compound	case	theory	remark	infrared intensity I⊥ (per cell, field perpendicular to the surface plane) [km/mol]
(101)-oriented alpha-cristobalite SiO₂ with 4.9 Q3 Si-OH surface sites per nm²	band of the Hf-O stretch of OH bonded to Hf (the 3rd highest in wavenumber of 3 such; one mode per cell) at the reacting site after the step O-Hf(C5H5)(OH)2* + H2O → O-Hf(OH)3* + CpH (earlier: HfCp(NMe2)3 binds at O-H and loses NMe2 as HNMe2, then H2O replaces the grafted group's NMe2 with OH, releasing HNMe2 (twice)), 1.6 nm² per periodic cell	rev-vdW-DF2	not checked against measurements; the product may have lower forms; less sure, as it couples to atoms that were held	0.0